DFT results

single hydrogen atom at an oxygen vacancy site in amorphous In-Ga-Zn oxide, cation ratio In:Ga:Zn = 2:1:1, average of 3 sites, each surrounded by 1 In + 2 Ga; hybrid DFT (HSE06) (remark: a learned potential made the glass; not checked against measurements; the RPA puts such levels lower in energy; some of its traps are shallow in r2SCAN, and may ionise in a larger cell); transition level below conduction band (+1/-1) -0.81 eV; transition level below conduction band (+1/-1, after any downhill hop at each charge) -0.81 eV
GaN, B–N complex (B_Ga–Nᵢ), charge +1, spin 1, about Cs symmetry, nucleus: B with 4 N at 1.60 to 1.65 Å, part of the defect, 1.61 Å from the atom with the most spin; r2SCAN on HSE06 geometries; quadrupole coupling eQVzz/h of ¹¹B 0.98 MHz; net spin on the atom (in its Voronoi cell) 0.054 electrons
CH2NC(CH3)NC adsorbed on Ru(0001); rev-vdW-DF2 (remark: this method missed its lab check); formation energy (against CH4(g), NH3(g) and H2(g)) 3.95 eV
Co(0001) (FM state) with Mo on one Co site 4.0 Å deep; RPBE on rescaled rev-vdW-DF2 geometries (remark: the same calculation in rev-vdW-DF2 missed its lab check on pure metals); substitution energy (Mo taken from solid Mo, Co returned to ferromagnetic solid Co) 0.71 eV
freestanding (001)-oriented nonpolar Pbcn ZrO₂ thin film with a thickness of 6 cation layers, hkl in the 5.0 × 5.6 × 5.2 Å cell setting, 1 H₂O/28 Å² adsorbed on each face; LDA on r2SCAN+rVV10 geometries (remark: not checked against measurements); energy of the crystal that it was cut from relative to the bulk monoclinic (P21/c) phase 198.1 meV per cation
N on O's site in a stack of amorphous Ta2O5 between TiN(001) electrodes, 2.1 Å from the electrode's outer plane at interface 1, at a site bonded to 2 Ta + 1 Ti, 8.6×10¹³ per cm²; LAK (remark: one site in one model); number of Bader electrons that the electrode gains from the defect -0.32; Bader charge of the N atom -1.58 e
the gas-phase dissociative ionization e⁻ + AlH(OSiMe3) → Al(OSiMe3)⁺ + H + 2 e⁻; CCSD(T)//ωB97X-D3(BJ) (remark: not checked against measurements); thermochemical threshold energy at 0 K 10.01 eV
the gas-phase dissociative electron attachment e⁻ + FeMe → Fe⁻ + CH3; PBE0-D3(BJ)//ωB97X-D3(BJ) (remark: not checked against measurements); thermochemical threshold energy at 0 K 1.70 eV
SiHCl₃ + SiCl₃ → SiHCl₂ + SiCl₄ (abstraction, gas phase); ωB97M-V//ωB97X-D3(BJ); Eckart tunneling factor at the highest transition state (100 °C) 1.1; Eckart tunneling factor at the highest transition state (200 °C) 1.1; Eckart tunneling factor at the highest transition state (300 °C) 1.1; Eckart tunneling factor at the highest transition state (400 °C) 1
a-TiO₂ (4.1 OH/nm²), 3-hexyne adsorbed, lateral cell area 1.46 nm², under 10 Pa of gas; transition-state theory on HSE06-D3(BJ)//r2SCAN+rVV10 (remark: not checked against measurements; one patch of a glass that a learned potential made); log10 of the equilibrium fractional coverage by the intact molecule, ignoring reactions (250 °C) -3.3
bare (100)-oriented silicon surface with asymmetric dimers in a primitive (2×2) pattern, surface Si atom (bonded to 3 Si, and to Cl of the adsorbate; 0.3 Å below the adsorbate-free surface's top heavy atom; one of 4 alike) beside reacted SnCl4 (split into Cl2Sn (on Si) and 2 × Cl (on Si)), at a coverage of 0.85/nm²; HSE06 ΔSCF on r2SCAN+rVV10 geometries (remark: its lab check passed, but had no case like this; other products may be lower); core-level Si 2p3/2 binding energy (from the vacuum level of the adsorbate-free surface, calibrated to one measured line) 105.20 eV; core-level Si 2p3/2 binding-energy shift (relative to the substrate's own line) 0.91 eV
O₂ interstitial in melt-quenched amorphous InGaZnO₄ (quench rate: 3 K/ps), at a site beside a void where it rests at charge 0 as a triplet O2 molecule, with O bonded to Zn at 2.25 Å, and O bonded to In at 2.52 Å, Fermi level at the conduction band minimum, against O2 gas; HSE06 (relaxed in HSE06) (remark: a learned potential made the glass; not checked against measurements, and a related check on crystals missed; without dispersion; one site in one model); formation energy (charge 0) 1.34 eV; formation energy (charge -1) 0.35 eV; formation energy (charge -2) -0.14 eV